First-principles data

| crystal | case | method | remark | average C-host bond distance d_avg (surface atomic layer) [Å] | mean length of the C atom's bonds to the host (in the second atomic layer (a fourfold site next to two anions)) [Å] | mean length of the C atom's bonds to the host (in the second atomic layer (a threefold site next to one anion)) [Å] | average carbon–host bond distance in the fourth atomic layer [Å] | d_avg of the C–host bonds with C in atomic layer 6 [Å] | mean length of the C atom's bonds to the host (in the eighth atomic layer) [Å] |
|---|---|---|---|---|---|---|---|---|---|
| clean AlAs(001)-c(4×4)β | neutral C atom on As's site, 1.28 nm² cell | r2SCAN+rVV10 | a carrier lies partly on the slab's underside | 1.96 | 2.02 | 1.96 | 1.98 | 2.01 | 2.01 |